compound; functional; Δμ at which the surface clears [eV]; mean surface stress τ [N/m]; chemical-potential margin to the nearest phase boundary [eV]; energy of the segregated relative to the unsegregated state [eV]
Sn in Si(001) at +2.2% strain under As at Δμ = −0.2 eV; VASP (PBE); -0.833; 1.75; 0.61; -0.500